Crystal & Symmetry & System & Method & Remark & Result \\
\hline
monoclinic hafnium zirconium oxide (HfZrO$_4$) & P2$_1$, monoclinic & vacancy on the hafnium sublattice & r²SCAN with HSE06 band edges & further charges may be stable & transition level above valence band (+2/+1) 0.28 eV; transition level below conduction band (+2/+1) 5.43 eV; transition level above valence band (+1/0) 1.14 eV; transition level below conduction band (+1/0) 4.57 eV; transition level above valence band (0/-1) 1.51 eV; transition level below conduction band (0/-1) 4.20 eV \\
orthorhombic rubidium cadmium chloride (RbCdCl$_3$) & Pnma, orthorhombic & vacancy on the rubidium sublattice & hybrid DFT (HSE06) & further charges may be stable & transition level above valence band (+1/-1) 0.98 eV; transition level below conduction band (+1/-1) 4.13 eV \\